Calculated properties

Formula & System & Method & Remark & Result \\
\hline
amorphous In-Zn-O with In:Zn = 2:1 & O atom (bonded to 3 In and 1 Zn at 2.09 to 2.21 Å), quenched sample no. 5, free of defects & r2SCAN & such values missed their lab check; a learned potential made the glass & ¹⁷O QCC (C_Q) 2.53 MHz; asymmetry ηQ of the quadrupole coupling tensor 0.36 \\
aqueous-phase reaction of HF2⁻ with Ge(OH)2F-GeH3 (Ge cluster model) that breaks the Ge-Ge bond & 3 additional explicit water molecules, 1 M etchant, associative mechanism & LC-ωPBE-D3(BJ)/SMD//B3LYP-D4 & this method missed its lab check & reactant-complex free energy at 25 °C, referenced to the free reactants 22.3 kJ mol⁻¹; ΔG of the first intermediate (adduct) vs. separated reactants at 25 °C 13.9 kJ mol⁻¹; TS2 free energy at 25 °C referenced to infinitely separated reactants (Ge-F bond forming, 2 H transfers) 73.8 kJ mol⁻¹; Gibbs free energy change from the separated reactants to the second intermediate, an adduct, at 25 °C 38.5 kJ mol⁻¹; ΔG of the third saddle point relative to separated reactants, breaking of the Ge-Ge bond, 25 °C 155.5 kJ mol⁻¹; INT3 free energy at 25 °C referenced to infinitely separated reactants (after bond scission, with a new group on the reaction center) 138.3 kJ mol⁻¹ \\
CH2CH(a) → C2H2(a) + H(a) on CoSi2(110)-Co/Si & - & harmonic transition-state theory on rev-vdW-DF2 & this method missed its lab check on barriers & log₁₀ of the forward rate constant kf (s⁻¹) at 200 °C 6.2; log₁₀ of the forward rate constant kf (s⁻¹) at 300 °C 7.3; log₁₀ of the forward rate constant kf (s⁻¹) at 400 °C 8.2; log10 of the reverse rate constant in s⁻¹ at 300 °C, per site at unit coverages 7.7 \\
adsorbate-free Ir(111) & band of the antisymmetric N-C stretch of CH3 bonded to N (mixed with the rock of CH3 bonded to N; the higher in wavenumber of 2 such; 3 modes per cell) at the reacting site after the step Hf(NMe2)4 → Hf(NMe2)3* + NMe2*, A_cell = 1.0 nm² & PBEsol & the product may have lower forms & average length of the stretching bonds 1.452 Å \\